{"compound": "a-Al2O3/a-InGa3Zn2O8 interface with a nearby oxygen vacancy", "system": "6.3 Å into the amorphous InGa3Zn2O8 from interface 1, at a site bonded to 1 Ga + 2 In + 1 Zn, Fermi level at the VBM of amorphous InGa3Zn2O8, against O2 molecules", "method": "DFT-HSE06", "remark": "one site in one model; a lower structure may be missing; not checked against measurements", "formation energy (q = +2) [eV]": -2.97}